| crystal | space group | case | functional | remark | result |
|---|---|---|---|---|---|
| RhTa | Pmma | Ta-site Zr (site 1 of 2), substitution level 1/12 | DFT-PBEsol | - | electronic density of states near the Fermi level (within about 0.4 eV) 0.839 states/eV per atom |
| C6Ca | P6_3/mmc | C-site B, doped with 8.33% boron | MGGAC | - | electronic density of states near the Fermi level (within about 0.4 eV) 0.192 states/eV per atom |
| tI32-BaGe3 | - | - | HSEsol | - | electronic density of states near the Fermi level (within about 0.4 eV) 0.338 states/eV per atom |
| ordered HfS0.75SeTe0.25 | P3m1 | Hf-site Zr (site 2 of 4), substitution level 1/12 | optB88-vdW | - | electronic density of states near the Fermi level (within about 0.4 eV) 0.200 states/eV per atom |
| In5Ti2 | P4/mbm | In-site Mg (site 2 of 2), substitution level 1/20 | optPBE-vdW | - | electronic density of states near the Fermi level (within about 0.4 eV) 0.748 states/eV per atom |
| AgBa2IrN | P4/mmm | neutral missing N atom, calculated in a cell of 30 atoms | DFT-r2SCAN | - | electronic density of states near the Fermi level (within about 0.4 eV) 0.445 states/eV per atom |
| Ag5Cu | Amm2 | - | DFT (LDA) | - | electronic density of states near the Fermi level (within about 0.4 eV) 0.289 states/eV per atom |
| Pd5Cu2Sb | Fmmm | Bi substituting for Sb, 1 in 4 | r²SCAN+SOC | - | electronic density of states near the Fermi level (within about 0.4 eV) 0.485 states/eV per atom |
| famatinite Cu3SbS4 | I-42m | - | optB88-vdW | - | electronic density of states near the Fermi level (within about 0.4 eV) 0.408 states/eV per atom |
| AuIn4Ni | P4/mmm | neutral missing In atom, calculated in a cell of 24 atoms | DFT-PBEsol | - | electronic density of states near the Fermi level (within about 0.4 eV) 0.412 states/eV per atom |
| AsCoSc2 | Amm2 | - | N12 | - | electronic density of states near the Fermi level (within about 0.4 eV) 0.748 states/eV per atom |
| MoS8VW2 | Imm2 | - | r²SCAN-L | doubtful | electronic density of states near the Fermi level (within about 0.4 eV) 0.276 states/eV per atom |
| 1T-NbS2 | P-3m1 | As substituting for S, 1 in 18 | HSE06+D3(BJ) | doubtful: the cells may differ in a second way, such as a distortion that only some of them made, so their differences needn't come from the stated change | electronic density of states near the Fermi level (within about 0.4 eV) 0.297 states/eV per atom |
| Ba2Ir3O9 | I23 | O-site B (site 2 of 2), substitution level 1/18 | DFT-PBEsol | - | electronic density of states near the Fermi level (within about 0.4 eV) 0.541 states/eV per atom |
| Cu3Zn | C2/m | neutral Cu-on-Zn antisite, 32-atom cell | HSEsol | - | electronic density of states near the Fermi level (within about 0.4 eV) 0.207 states/eV per atom |
| CaGeIr2Si | P4/nmm | neutral antisite Ge on the Si sublattice, calculated in a cell of 30 atoms | DFT-HSE06 | - | electronic density of states near the Fermi level (within about 0.4 eV) 0.344 states/eV per atom |
| Sr3Nb4O12 | Im-3 | W substituting for Nb, 1 in 8 | HSEsol | - | electronic density of states near the Fermi level (within about 0.4 eV) 0.165 states/eV per atom |
| Ca3Cu4Ga4 | I-43m | - | DFT-HSE06 | - | electronic density of states near the Fermi level (within about 0.4 eV) 0.362 states/eV per atom |
| Hf3S4Te2 | P3m1 | - | MS-B86bl | - | electronic density of states near the Fermi level (within about 0.4 eV) 0.210 states/eV per atom |
| Se4Ta2Te2W | P3m1 | Te-site P (site 1 of 2), substitution level 1/8 | HISS | doubtful: the cells may differ in a second way, such as a distortion that only some of them made, so their differences needn't come from the stated change | electronic density of states near the Fermi level (within about 0.4 eV) 0.336 states/eV per atom |
| Sc2CrCo3 | C2/m | - | DFT-PBEsol | - | electronic density of states near the Fermi level (within about 0.4 eV) 0.847 states/eV per atom; spin polarisation in the vicinity of the Fermi level 58.57 %; maximum local spin moment 2.021 Bohr magnetons |
| Se6TaTe2W3 | Pmm2 | W-site Ga (site 2 of 3), substitution level 1/6 | r²SCAN+rVV10 | - | electronic density of states near the Fermi level (within about 0.4 eV) 0.455 states/eV per atom |
| Mg5GaSn | P4/mmm | Si substituting for Ga, 1 in 8 | DFT-HSE06 | doubtful | electronic density of states near the Fermi level (within about 0.4 eV) 0.234 states/eV per atom |
| Y10In3Te3 | P-62m | neutral Te vacancy, 32-atom cell | DFT (LDA) | - | electronic density of states near the Fermi level (within about 0.4 eV) 0.938 states/eV per atom |